First-principles data

Y2CdSe4 (Fd-3m), at 1 gigapascals | LDA | computed band gap 0.37 eV
MoCrO5S (Pm), -1.5% biaxial strain in the (001) plane | HSEsol | computed band gap 2.14 eV
GaB2As2P (Amm2) | HSE06 | computed band gap 0.61 eV
SrPbTi2O6 (I-42m), (001) in-plane biaxial strain of +3% | PBEsol | computed band gap 1.73 eV [observed: Pb0.5Sr0.5TiO3 (alloy): optical gap = 3.55 eV (film)]
ZnSn2GeO4 (Cm), at 8 gigapascals | HSEsol | computed band gap 1.66 eV
NaNO3 (R3m), on the lattice of AgNO3 | HSE06@PBE | computed band gap 4.72 eV
Li2BaTa2O7 (I4/mmm), +1.5% uniaxial strain along [110], other dimensions held | PBE0@PBE | computed band gap 4.67 eV
Ru5Rh (C2/m), (001) in-plane biaxial strain of +1.6% | PBEsol | computed band gap 0.00 eV
potassium bismuthate (KBiO3) (R-3c) | PBE (remark: doubtful: the gap is so narrow that the bands may be crossed or inverted) | computed band gap 0.07 eV [observed: KBiO3 (phase not stated): band gap = 2.04 eV]
Cd2In (I4/mmm) | SCAN | computed band gap 0.00 eV
carbon dioxide (CO2) (P6_222) | r2SCAN (remark: doubtful) | computed band gap 6.94 eV
W4SeTe7 (P3m1), -3% strain along [1-100], no Poisson relaxation | HSE06@PBE | computed band gap 0.93 eV
wurtzite gallium nitride, +3% shear, axes [1-100] and [0001] | PBEsol | computed band gap 1.83 eV [observed: unstrained GaN (2H, P63mc): band gap = 3.39 eV (direct)]
Cr3NaN (P-4m2) | HSE03 | computed band gap 0.00 eV
BaSrPd4Bi4 (C2/m) | PBE | computed band gap 0.00 eV
ZrO2 (Pca21), +1% biaxial strain in the (001) plane | HSE06@PBE | computed band gap 5.85 eV [observed: unstrained ZrO2 (phase not stated): band gap = 5.6 eV]